First-principles data

## TbCoGa$_{5}$ [P4/mmm], H interstitial
r2SCAN meta-GGA results
remark: 4f moments left out
single-atom hydrogen binding energy in the host: -0.65 eV
volume occupied by a single inserted H atom: 3.4 Å³
difference in total cell magnetic moment (with minus without one interstitial H atom): 0.00 Bohr magnetons

## Ca$_{3}$Pr$_{3}$Mg$_{4}$Pd$_{12}$ [R3m]
r2SCAN meta-GGA results
calculated density: 6.98 g cm⁻³
decomposition energy (negative if stable): 24 meV/atom
density of states at the Fermi level: 0.30 per eV per atom

## Mg$_{2}$TiNi$_{2}$ [I4mm]
DFT (PBEsol) results
calculated density: 4.64 g cm⁻³
density of states at the Fermi level: 0.71 per eV per atom

## KCoO$_{2}$ [P4/nmm]
r2SCAN+rVV10 results
net magnetization: 0.00 μB per atom